compound	symmetry	functional	result
KMnPuBr6	#163	r2SCAN+U	largest spin moment within a sphere 4.81 μB
HfCrCo4	#216	DFT (r2SCAN)	site moments (Hf) -0.25 μB; site moments (Cr) 3.23 μB; site moments (Co) 1.79 μB